{"compound": "TiSi", "space_group": "Cmmm", "system": "(100) surface, 5.4 Å film", "method": "rVV10", "mean density of states in a window of roughly ±0.2 eV centred on E_F [states/eV per atom]": 0.977}
{"compound": "Fe3CoPdNi", "space_group": "Amm2", "system": "(010) surface, 5.6 Å film", "method": "GGA-PBEsol", "mean density of states in a window of roughly ±0.2 eV centred on E_F [states/eV per atom]": 1.131, "spin polarization around the Fermi energy [%]": -72.61, "maximum spin magnetic moment on a single atom [Bohr magnetons]": 3.049}
{"compound": "rutile WO2", "space_group": "P42/mnm", "system": "(110) surface, 3.5 Å film", "method": "GGA-PBE", "mean density of states in a window of roughly ±0.2 eV centred on E_F [states/eV per atom]": 0.596}
{"compound": "iron", "system": "(001)-oriented film, thickness ≈ 7 Å, Mn substituted for the outermost Fe", "method": "WC", "mean density of states in a window of roughly ±0.2 eV centred on E_F [states/eV per atom]": 1.014, "spin polarization around the Fermi energy [%]": 46.39, "maximum spin magnetic moment on a single atom [Bohr magnetons]": 3.402}
{"compound": "CrTiHfN₃", "space_group": "I4mm", "method": "GGA-PBEsol", "mean density of states in a window of roughly ±0.2 eV centred on E_F [states/eV per atom]": 0.362, "spin polarization around the Fermi energy [%]": -6.09, "maximum spin magnetic moment on a single atom [Bohr magnetons]": 1.945}
{"compound": "dimolybdenum nitride", "space_group": "R3̄m", "method": "GGA-PBEsol", "mean density of states in a window of roughly ±0.2 eV centred on E_F [states/eV per atom]": 0.563, "average Fermi velocity [10⁵ m/s]": 4.146}
{"compound": "TiNbSi₄", "space_group": "Amm2", "system": "(010)-oriented surface, 7.0 Å thick", "method": "GGA-PBE", "mean density of states in a window of roughly ±0.2 eV centred on E_F [states/eV per atom]": 0.512}
{"compound": "NbSbF", "space_group": "R3m", "system": "(112̄0)-oriented surface, 4.6 Å thick", "method": "GGA-PBEsol", "mean density of states in a window of roughly ±0.2 eV centred on E_F [states/eV per atom]": 0.369}
{"compound": "IrPd", "space_group": "R3̄m", "system": "(112̄0)-oriented surface, 6.8 Å thick", "method": "r²SCAN", "mean density of states in a window of roughly ±0.2 eV centred on E_F [states/eV per atom]": 1.596}
{"compound": "MoMn", "space_group": "Cmmm", "method": "GGA-PBEsol", "mean density of states in a window of roughly ±0.2 eV centred on E_F [states/eV per atom]": 0.982, "average Fermi velocity [10⁵ m/s]": 4.311, "spin polarization around the Fermi energy [%]": 39.72, "maximum spin magnetic moment on a single atom [Bohr magnetons]": 1.520}
{"compound": "LiAg₂Ga", "space_group": "Fm3̄m", "method": "GGA-PBEsol", "mean density of states in a window of roughly ±0.2 eV centred on E_F [states/eV per atom]": 0.278, "average Fermi velocity [10⁵ m/s]": 11.94}
{"compound": "NiCuSe₂S₂", "space_group": "P2/m", "system": "(110)-oriented surface, 5.8 Å thick", "method": "GGA-PBEsol", "mean density of states in a window of roughly ±0.2 eV centred on E_F [states/eV per atom]": 0.597}
{"compound": "fcc indium", "method": "GGA-PBE", "mean density of states in a window of roughly ±0.2 eV centred on E_F [states/eV per atom]": 0.438, "average Fermi velocity [10⁵ m/s]": 14.54}
{"compound": "PtCuAl₄", "space_group": "Cmme", "system": "(110)-oriented surface, 6.7 Å thick", "method": "GGA-PBE", "mean density of states in a window of roughly ±0.2 eV centred on E_F [states/eV per atom]": 0.474}
{"compound": "NbMoSe₄", "space_group": "Pmmn", "system": "two-dimensional crystal, thickness 1 layer", "method": "vdW-DF2", "mean density of states in a window of roughly ±0.2 eV centred on E_F [states/eV per atom]": 0.710}
{"compound": "PtNi₂", "system": "(001)-oriented film, approx. thickness: 12 Å, orientation: {110} (parent cubic basis), substitution: Cu for outermost Ni", "method": "GGA-PBEsol", "mean density of states in a window of roughly ±0.2 eV centred on E_F [states/eV per atom]": 1.297, "spin polarization around the Fermi energy [%]": -58.92, "maximum spin magnetic moment on a single atom [Bohr magnetons]": 0.690}
{"compound": "WMo", "space_group": "Imma", "system": "(001) surface, 8.9 Å film", "method": "GGA-PBEsol", "mean density of states in a window of roughly ±0.2 eV centred on E_F [states/eV per atom]": 0.856}
{"compound": "HfZrSe2Te2", "space_group": "C2/m", "method": "r2SCAN+rVV10", "mean density of states in a window of roughly ±0.2 eV centred on E_F [states/eV per atom]": 0.137}
{"compound": "Ti₂CN", "space_group": "P4/mmm", "system": "(110)-oriented surface, 6.4 Å thick", "method": "PW91", "mean density of states in a window of roughly ±0.2 eV centred on E_F [states/eV per atom]": 0.317}
{"compound": "lanthanum aluminum germanide", "space_group": "I4₁md", "system": "(110)-oriented surface, 4.5 Å thick", "method": "GGA-PBE", "mean density of states in a window of roughly ±0.2 eV centred on E_F [states/eV per atom]": 0.303}
{"compound": "RhCuAl₄", "space_group": "I422", "method": "revPBE", "mean density of states in a window of roughly ±0.2 eV centred on E_F [states/eV per atom]": 0.377}
{"compound": "Pd₃PtTe₄", "system": "(101̄0)-oriented film, ≈7-Å-thick layer", "method": "LDA", "mean density of states in a window of roughly ±0.2 eV centred on E_F [states/eV per atom]": 0.493}
{"compound": "AuAsTe₂", "space_group": "P3m1", "system": "(112̄0)-oriented surface, 9.4 Å thick", "method": "GGA-PBE", "remark": "doubtful", "mean density of states in a window of roughly ±0.2 eV centred on E_F [states/eV per atom]": 0.131}
{"compound": "MoReS₄", "space_group": "Cm", "method": "optB88-vdW", "mean density of states in a window of roughly ±0.2 eV centred on E_F [states/eV per atom]": 0.502}